Simulation summary

At the LAK on r2SCAN geometries level, In2O3 (Ia-3) with Re on 3.12% of the In sites (9.5×10²⁰ cm⁻³) (periodic array of neutral dopants, site beside 6 O, at the undoped r2SCAN lattice, site symmetry -3, no spin-orbit coupling) (remark: not checked against measurements) shows an average energy of the spin-minority Re d-derived level within the conduction band, referenced to the valence-band maximum of 4.41 eV, a bottom of the Re d level in the conduction band in the minority-spin channel, referenced to the valence band maximum of 4.13 eV, a minority-spin Re d CB-resonance top, E − E_VBM of 4.59 eV, an occupancy of the minority-spin Re d level in the conduction band of 0.0 % and an on-site Re contribution to the minority-channel Re d state in the conduction band of 62 %.
At the r2SCAN meta-GGA level, F at the O position next to F at the O position in theta-alumina (C2/m) (in its lowest form at each charge) (remark: not checked against measurements) shows an Ω_rel at q = 0 of 6.1 Å³, a rate of change of formation energy with (001) in-plane biaxial tensile strain at charge 0 of -113 meV/% and a dE_f/dε (uniaxial stress ∥ [100], tensile ε > 0, q = 0) of -23 meV/%.
At the PBEsol on HSE06 geometries level, Cl at the O position next to Hf at the Zr position in m-zirconia (charge 0, spin 1/2, on the O site with 3 Zr at a mean 2.09 Å, about C1 symmetry, nucleus: Zr with 7 O at 2.06 to 2.30 Å, 3.3 Å from the atom with the most spin) (remark: not checked against measurements) shows a ⁹¹Zr nuclear quadrupole coupling constant (NQCC) of -19.7 MHz.
At the HSE06 hybrid DFT level, wz-ZnO with Ce and compensating vacancies on 2.08% and 2.08% of the cation lattice sites, respectively (stress-free, one quasi-random Zn46CeO48 cell, single domain) (remark: not checked against measurements) shows a C11 of 196 GPa, a C12 of 109 GPa, a C13 of 96 GPa, a C33 of 212 GPa and a C44 of 40 GPa.
At the r2SCAN+rVV10 level, the reaction Si-O + CH3OH → Si-OCH3 + H-O of one molecule with one Si-O bond in amorphous-phase HfSiO4 (at one 1.6 Å bond picked for a low transition state, with the attacked Si bonded to 4 O, and the leaving O to 1 Si and 1 Hf at an angle of 151° to the bond, at the transition state) (remark: a learned potential made the glass; the attacked bond doesn't fully break) shows a Bader atomic charge Q of the attacked silicon centre of 3.23 e, a Bader charge on the leaving O atom of -1.43 e, a net Bader charge on the reacting molecule's O of -1.34 e and a transferred-H Bader charge of 0.63 e.
According to r2SCAN meta-GGA, grain-boundary diffusion of Mg in the fcc Al Σ5 (001) twist boundary (remark: this method missed its lab check) has an energy of substitutional Mg relative to the lowest-energy Mg configuration there of 0.00 eV, a relative energy of the substitutional Mg–vacancy pair on Al sites, referenced to the most stable Mg state there of 0.44 eV and an energy of interstitial or interstitialcy Mg above the most favourable Mg configuration there of 1.10 eV.
According to r2SCAN meta-GGA, an O atom (bonded to 1 In, 1 Ga and 1 Zn; 3.56 Å from the defect) at an O vacancy with one H 2.1 Å away (charge -1; as H on metal; the missing O was bonded to 1 Ga and 2 Zn; the metals nearest to the vacant site are Zn at 1.4 Å, Ga at 1.6 Å, Zn at 2.8 Å, Zn at 3.4 Å and Zn at 3.6 Å) in InGaZnO4 with an amorphous structure (remark: not checked against measurements; a learned potential made the glass; metals trap two of the electrons, and in HSE06 such forms are almost never as stable as charge +1; without the cell's charged background, about 0.2 eV higher per unit of positive charge; with the core hole its sign may differ) has an initial-state O 1s core-level binding energy shift relative to the O average in the defect-free film of -0.47 eV and a defect-induced initial-state shift in the O 1s binding energy of the same atom of 0.19 eV.
At the r2SCAN meta-GGA level, Al at the Si position next to B at the C position in 3C-silicon carbide (F-43m) (in its lowest form at each charge) (remark: not checked against measurements) shows a (0/-) acceptor level above the valence band of 0.65 eV, a dε(0/-1)/dP, referenced to the VBM of 1 meV/GPa and a pressure dependence of the (0/-1) level depth below E_C, d(E_C − E_T)/dP of -4 meV/GPa.
At the r2SCAN on PBEsol geometries level, amorphous solid Ti54Al36O10 (melt-quenched) (remark: a learned potential made the glass) shows a N(E_F) of 0.76 states/(eV atom).
According to HSE06 on r2SCAN geometries, an In atom (bonded to 6 O; 3.74 Å from the defect) at an O vacancy holding one H (charge -1; as H on metal; the missing O was bonded to 4 In; nearest metals In at 1.7 Å, In at 1.9 Å, In at 2.6 Å, In at 2.6 Å and In at 4.0 Å) in amorphous In-Ga-Zn oxide (In:Ga:Zn = 10:1:1) (remark: such values missed their lab check, which had only other elements; a learned potential made the glass; it may ionize in a larger cell; metals trap two of the electrons, and in HSE06 such forms are almost never as stable as charge +1) has a ¹¹⁵In C_Q of 171 MHz.
At the r2SCAN-D4//ωB97X-D3(BJ) level, VCl4 + SiH2I2 → VCl3I + SiH2ClI (gas-phase ligand exchange) (remark: not checked against measurements) shows a molar reaction enthalpy Δ_rH at T = 298 K of -12.3 kJ/mol.
According to r2SCAN+rVV10//rev-vdW-DF2, the reaction HCOOH* → HCO* + OH* on Rh(100) (remark: the same calculation in rev-vdW-DF2 missed its lab check) has an activation energy from the adsorbed reactant of 0.15 eV and a transition-state level on the energy profile, with the gas-phase reactant as zero of -0.83 eV.
According to B3LYP-D4/C-PCM, the first transition state for acid hydrolysis with H3O⁺ of the Si-O bond between Si(OSiH3)F2 and OSiH3 in a SiO2 cluster model, in water (no further explicit waters, etchant at 1 mol/L, associative path; at this point: Si-O forms and H transfer) has a distance between the central Si and the leaving O of 1.723 Å, an imaginary frequency magnitude of 146 cm^-1, a length of the forming Si–O bond of 2.322 Å and a forming bond–leaving group bond angle of 73 deg.
According to r2SCAN+rVV10//rev-vdW-DF2, Ir(cod)Cp adsorbed on Ir(211) precovered with 7.7 NH per nm² (1.82 nm² cell, cod: 1,5-cyclooctadiene) (remark: the same calculation in rev-vdW-DF2 missed its lab check on clean surfaces) has a formation energy (against Ir(cod)Cp(g)) of -1.71 eV and a shift in adsorption energy vs. the clean surface (positive if weaker) of 2.88 eV.
According to r2SCAN+rVV10, an O atom (in ClHO2V; bonded to H and V; accepting an H bond from O, donating an H bond to O) of the adsorbed product of the step O-VOCl2* + H2O → O-VOCl(OH)* + HCl (earlier: VOCl3 binds at O-H and loses Cl as HCl) on low-cristobalite SiO2 (101) facet terminated by single silanols at 4.9/nm² (coverage 0.61 per nm²) (remark: the product may have lower forms) has a length of the O–H bond of 0.98 Å, a length of the O–V bond of 1.76 Å, a H-bond distance as acceptor, measured to the H on the donor O of 2.04 Å, a H···A contact length of the donated hydrogen bond (A = O) of 1.87 Å and a perpendicular height above the outermost heavy atom of the adsorbate-free substrate of 1.2 Å.
At the r2SCAN-D4//ωB97X-D3(BJ) level, the gas-phase ion-pair formation e⁻ + Hf(NiPr2)(OMe)3 → Hf(NiPr2)(OMe)2⁺ (rearranged) + OCH3⁻ + e⁻ (remark: not checked against measurements) shows a reaction threshold energy from thermochemistry at 0 K of 8.81 eV.